Compound, Symmetry, Theory, Remark, Formation energy per atom [eV/atom]
TiSnO4, F-43m, DFT (PBE), -, -2.08
ZrTi3O8, P2/m, DFT (LDA), -, -3.51
CoPdGe2, Pmn21, rSCAN, doubtful: it includes the strain energy of another functional's geometry, -0.21
AlCdCoRu, P4mm, optB88-vdW, doubtful: it includes the strain energy of another functional's geometry, -0.09